DFT results

DFT-PBEsol predicts that a neutral Cu vacancy in Pt2CuIn (I4/mmm) (32-atom cell, from the pure elements) has a defect formation energy of 0.82 eV.

BLYP gives orthorhombic CaMgSe2 (Amm2) a hole mass (harmonic mean over directions) of 0.415 m_e.